Simulation summary

Formula	Symmetry	Case	Functional	Remark	Relative energy vs. the Cm polymorph [meV/atom]
B-Ta₂O₅	-	-	r²SCAN	-	-57.46
CuAu-ordered GaAlN2	P-4m2	-	PET-MAD-S 1.6 (machine-learned potential)	-	4.37
CuZr	R-3m	-	GGA-PBE	doubtful: it includes the strain energy of another functional's geometry	300.4
ordered Si₀.₅Ge₀.₅	P6₃/mmc	-	PET-OMAD-S (machine-learned potential)	-	258.9
ordered Mg₀.₅Zn₀.₅O	R-3m	-	LDA	doubtful: it includes the strain energy of another functional's geometry	-13.66
ordered Ga₀.₅Al₀.₅Sb	P3m1	-	rSCAN	doubtful: it includes the strain energy of another functional's geometry	1.16
CuPt-ordered InGaAs2	R3m	-	r²SCAN	doubtful: it includes the strain energy of another functional's geometry	2.36
ilmenite CdSnO₃	-	-	LDA	-	-122.1
SiC	P6₃/mmc	-	rSCAN	doubtful: it includes the strain energy of another functional's geometry	40.42
ordered Si₀.₅Sn₀.₅	Fm-3m	-	SevenNet-0 (machine-learned potential)	-	174.2
ordered ZnS₀.₅Se₀.₅	R3m	-	LDA (VWN)	doubtful: it includes the strain energy of another functional's geometry	5.70
wurtzite ZnS	P6₃mc	starting prototype: wurtzite	MACE-MPA-0 (machine-learned potential)	-	3.35
ordered InP₀.₅As₀.₅	R3m	-	PBE+D3(BJ)	-	2.42
rock-salt GeC	Fm-3m	-	LAK	doubtful: it includes the strain energy of another functional's geometry	478.9
SnGe	P63/mmc	-	SCAN	doubtful: it includes the strain energy of another functional's geometry	169.1
orthorhombic LaYO₃	-	Pnma starting geometry	GGA-PBE	-	-23.92